DFT results

Bi12LaSr15Br4 [Im-3m, cubic]
functional: r2SCAN+rVV10
minimum plasma energy over polarizations: 2.24 eV
ω_p,mid/ω_p,max (principal values): 1
fraction of incident solar radiation absorbed by a flat surface: 66 %
T_vis (daylight, 200 nm thick film): 6 %
localized surface plasmon resonance quality factor −ε_1/ε_2 at 555 nm: 0.00
R(555 nm): 16 %

Fe4As2O9 [Pbam, orthorhombic]
functional: r2SCAN+U
cell volume per atom: 12.9 Å^3/atom